{"compound": "monoclinic hafnium(IV) oxide", "system": "carbon–tantalum defect pair (C_O–Ta_Hf), charge -1, at a 4-fold site of O, C1 symmetry", "method": "HSE06 at r²SCAN's lattice", "C–Ta bond length at the defect [angstrom]": 1.952}